At the r2SCAN+rVV10 level, the band of the antisymmetric deformation of SiH3 bonded to Ge (4 modes per cell) at the reacting site after the step Si2H6(g) → SiH3* + SiH3* (at two bonded surface atoms (bare Ge and bare Ge)) on otherwise hydrogen-covered silicon (110) face (cell area 1.3 nm²) (remark: the product may have lower forms) shows a harmonic wave number of the lowest-energy mode in the band of 929 cm⁻¹ and a highest harmonic frequency in the band of 950 cm⁻¹.
At the r2SCAN+rVV10 level, the band of the in-plane vibration of H bonded to three Mo (mixed with the up-and-down vibration of H bonded to three Mo; 2 modes per cell) at the reacting site after the step NH3 → NH2* + H* (NH3 dissociates at a bond to H) on uncovered (110) face of molybdenum (cell area 1.1 nm²) (remark: such values missed their lab check in r2SCAN+rVV10; the product may have lower forms) shows a harmonic wave number of the lowest-energy mode in the band of 797 cm⁻¹ and a highest harmonic frequency in the band of 827 cm⁻¹.
At the r2SCAN+rVV10 level, the band of the antisymmetric deformation of CH3 bonded to N (mixed with the umbrella of CH3 bonded to N; the lower in wavenumber of 2 such; 2 modes per cell) at the reacting site after the step SiMe3(NMe2) → SiMe3* + NMe2* on bare AlN(10-10) (cell area 0.9 nm²) (remark: the product may have lower forms) shows a harmonic wave number of the lowest-energy mode in the band of 1424 cm⁻¹ and a highest harmonic frequency in the band of 1433 cm⁻¹.
At the r2SCAN+rVV10 level, the band of the rock of CH3 bonded to Si (mixed with the antisymmetric Si-C stretch of CH3 bonded to Si; the 3rd highest in wavenumber of 3 such; 3 modes per cell) at the reacting site after the step O-H* + SiMe3(OEt) → O-SiMe3* + EtOH on amorphous SiO2 surface carrying 4.1 × 10¹⁴ OH/cm² (cell area 1.5 nm²) (remark: such values missed their lab check in r2SCAN+rVV10; one small patch, and a learned potential made the glass; the product may have lower forms) shows a harmonic wave number of the lowest-energy mode in the band of 673 cm⁻¹ and a highest harmonic frequency in the band of 697 cm⁻¹.
At the r2SCAN+rVV10 level, the band of the bend of NH bonded to two Si (3 modes per cell) at the reacting site before the step N-H* + Hf(OMe)4 → N-Hf(OMe)3* + MeOH on β-Si3N4(0001) with 6.0 NH2/nm² and 6.0 NH/nm² (cell area 1.5 nm²) (remark: such values missed their lab check in r2SCAN+rVV10) shows a harmonic wave number of the lowest-energy mode in the band of 1208 cm⁻¹, a highest harmonic frequency in the band of 1229 cm⁻¹, an ω_harm for an E-field along the surface normal of 1226 cm⁻¹ and a harmonic frequency for in-plane polarization of 1214 cm⁻¹.
According to r2SCAN+rVV10, the band of the antisymmetric deformation of CH3 bonded to N (mixed with the antisymmetric deformation of CH3 bonded to C; scissor of CH2 bonded to C and N; the higher in wavenumber of 2 such; 4 modes per cell) at the reacting site after the step Ge-H* + Hf(NEtMe)4 → Ge-Hf(NEtMe)3* + HNEtMe on dimerized Ge(100) slab (2×1 reconstruction, one terminal H per dimer atom) (cell area 1.3 nm²) (remark: the product may have lower forms) has a harmonic wave number of the lowest-energy mode in the band of 1493 cm⁻¹ and a highest harmonic frequency in the band of 1506 cm⁻¹.
According to r2SCAN+rVV10, the band of the antisymmetric deformation of CH3 bonded to N (mixed with the antisymmetric deformation of CH3 bonded to Si; 4 modes per cell) at the reacting site after the step O-H* + SiMe2(NMe2)2 → O-SiMe2(NMe2)* + HNMe2 on (0001)-oriented α-Al2O3 with a hydroxylated surface (15.3 bridging OH sites/nm²) (cell area 1.4 nm²) (remark: such values missed their lab check in r2SCAN+rVV10; the product may have lower forms) has a harmonic wave number of the lowest-energy mode in the band of 1473 cm⁻¹, a highest harmonic frequency in the band of 1509 cm⁻¹, an ω_harm for an E-field along the surface normal of 1500 cm⁻¹ and a harmonic frequency for in-plane polarization of 1489 cm⁻¹.
At the r2SCAN+rVV10 level, the band of the bend of CH bonded to two C (mixed with the C-C stretch of CH bonded to two C; the highest in wavenumber of 8 such; 2 modes per cell) at the reacting site after the step aniline → NHPh* + H* (aniline dissociates at a bond to H) on bare Cu(111) (0.9 nm² cell) (remark: such values missed their lab check in r2SCAN+rVV10; the product may have lower forms) shows a harmonic wave number of the lowest-energy mode in the band of 1454 cm⁻¹ and a highest harmonic frequency in the band of 1486 cm⁻¹.
According to r2SCAN+rVV10, the band of the antisymmetric C-H stretch of CH3 bonded to C (2 modes per cell) at the reacting site after the step EtSH → SEt* + H* (EtSH dissociates at a bond to H) on uncovered (0001) face of ruthenium (cell area 1.0 nm²) (remark: such values missed their lab check in r2SCAN+rVV10; the product may have lower forms) has a harmonic wave number of the lowest-energy mode in the band of 3088 cm⁻¹ and a highest harmonic frequency in the band of 3094 cm⁻¹.